## transfer of the CF3C(O)CC(CF3)O ligand from adsorbed Rh(CF3C(O)CC(CF3)O) to the Rh(211) surface, giving Rh* and CF3C(O)CC(CF3)O*
rev-vdW-DF2 results
remark: this method missed its lab check; an earlier saddle may be higher
activation barrier from the adsorbed reactant: 0.55 eV

## elementary step CH3NCH2* → CH3N* + CH2* on NiSi(111) with mixed Ni/Si termination
RPBE//rev-vdW-DF2 results
activation barrier from the adsorbed reactant: 1.16 eV
energy of the transition state relative to the gas-phase reactant: -0.32 eV

## AlH(CH3)2F(ads) → Al(CH3)2F(ads) + H(ads) on IrAl(110) with mixed Al/Ir termination
rev-vdW-DF2 results
remark: this method missed its lab check; a bond is so stretched that an adsorbate may be little more than its pieces
activation barrier from the adsorbed reactant: 0.14 eV

## NH2(ads) → NH(ads) + H(ads) on Mo(110) with a preadsorbed NH density of 12.5 nm⁻², surface cell area 1.12 nm²
rev-vdW-DF2 results
remark: this method missed its lab check on clean surfaces' barriers; the barrier may be too high, as the path starts above the reactants' lowest state
activation barrier from the adsorbed reactant: 1.04 eV
energy of the transition state less that on the clean surface, both relative to the gas: 1.15 eV

## reaction TiCp(NH)Cl* → TiCpCl* + NH* on N/Ti-terminated TiN(100)
r2SCAN+rVV10//rev-vdW-DF2 results
remark: the same calculation in rev-vdW-DF2 missed its lab check
activation barrier from the adsorbed reactant: 2.38 eV

## the reaction cyclo[C(CCH)CHCHCHCH]* → cyclo[C(CCH)CCHCHCH]* + H* on Al/Co-terminated CoAl(110)
optB88-vdW//rev-vdW-DF2 results
remark: the same calculation in rev-vdW-DF2 missed its lab check
activation barrier from the adsorbed reactant: 0.63 eV

## RhH(PF3) dissociation into RhH and PF3 on the Si-terminated (011) surface of MnP-type RhSi (lattice axes b < a < c)
rev-vdW-DF2 results
remark: this method missed its lab check
activation barrier from the adsorbed reactant: 1.48 eV

## decomposition of surface-bound RuO3 to surface-bound RuO2 and O on Ru(0001) already carrying 9.8 O adatoms per nm², surface cell area 1.02 nm²
rev-vdW-DF2 results
remark: this method missed its lab check on clean surfaces' barriers
activation barrier from the adsorbed reactant: 0.46 eV
reverse activation barrier from the separately adsorbed products: 0.72 eV
energy of the transition state less that on the clean surface, both relative to the gas: 1.76 eV

## Mo(NH2)Br(ad) → Mo(HBr)(NH)(ad) step on the Mo/N termination of β-Mo2N(001)
optB88-vdW//rev-vdW-DF2 results
remark: the same calculation in rev-vdW-DF2 missed its lab check; the program warned about an electronic state; only an estimate, as no saddle converged
activation barrier from the adsorbed reactant: 2.82 eV

## dissociation of adsorbed C2 into 2 C adatoms on Ni(111)
rev-vdW-DF2 results
remark: this method missed its lab check
activation barrier from the adsorbed reactant: 1.46 eV

## breakdown of CCO already adsorbed on cobalt (0001) into CO* and adsorbed C
r2SCAN+rVV10//rev-vdW-DF2 results
remark: the same calculation in rev-vdW-DF2 missed its lab check
activation barrier from the adsorbed reactant: 1.04 eV

## MoOBr3* → MoOBr2* + Br* on the Mo/Si-terminated (110) surface of tetragonal MoSi2
rev-vdW-DF2 results
remark: this method missed its lab check
activation barrier from the adsorbed reactant: 0.28 eV